First-principles data

Calculations on SrLaPSe (R3m) with revM06 yield a calculated band gap of 2.93 eV.
With optB88-vdW, we obtain for Pb2TeBr2 (R-3m) a calculated band gap of 1.69 eV.